Computed values

Compound & Symmetry & System & Theory & Result \\
\hline
Ti3Si5 & P-62m & - & DFT (PBEsol) & resistivity from phonons at 300 K (in the basal plane) 73.62 μΩ cm; resistivity from phonons at 300 K (along c) 88.07 μΩ cm; electron-phonon coupling constant λ 0.762; electrons' mean free path at 300 K 3.361 nm \\
tetragonal ScZr$_3$Ge$_2$ & No. 115 & - & r2SCAN meta-GGA & resistivity from phonons at 300 K (in the basal plane) 47.99 μΩ cm; resistivity from phonons at 300 K (along c) 118.6 μΩ cm; electron-phonon coupling constant λ 0.528; electrons' mean free path at 300 K 2.789 nm \\
hexagonal NbCoP & No. 189 & - & r2SCAN meta-GGA & resistivity from phonons at 300 K (in the basal plane) 102.6 μΩ cm; resistivity from phonons at 300 K (along c) 89.83 μΩ cm; electron-phonon coupling constant λ 0.454; electrons' mean free path at 300 K 2.718 nm \\
hexagonal ZrZnCu & No. 187 & - & r2SCAN meta-GGA & resistivity from phonons at 300 K (in the basal plane) 85.26 μΩ cm; electron-phonon coupling constant λ 0.840; electrons' mean free path at 300 K 2.501 nm \\
tetragonal Hf$_4$CN & No. 119 & - & r2SCAN meta-GGA & resistivity from phonons at 300 K (in the basal plane) 29.12 μΩ cm; resistivity from phonons at 300 K (along c) 28.11 μΩ cm; electron-phonon coupling constant λ 0.367; electrons' mean free path at 300 K 6.195 nm \\
hexagonal NbNiAs & No. 189 & keeping the MoNiAs lattice & r2SCAN meta-GGA & resistivity from phonons at 300 K (in the basal plane) 62.64 μΩ cm; resistivity from phonons at 300 K (along c) 47.02 μΩ cm; electron-phonon coupling constant λ 0.469; electrons' mean free path at 300 K 3.962 nm \\
hexagonal Ta$_2$IrAl$_3$ & No. 194 & - & r2SCAN meta-GGA & resistivity from phonons at 300 K (in the basal plane) 62.82 μΩ cm; resistivity from phonons at 300 K (along c) 29.11 μΩ cm; electron-phonon coupling constant λ 0.475; electrons' mean free path at 300 K 4.172 nm \\
hexagonal MgHf$_2$C & No. 194 & - & r2SCAN meta-GGA & resistivity from phonons at 300 K (in the basal plane) 14.83 μΩ cm; resistivity from phonons at 300 K (along c) 60.10 μΩ cm; electron-phonon coupling constant λ 0.270; electrons' mean free path at 300 K 8.412 nm \\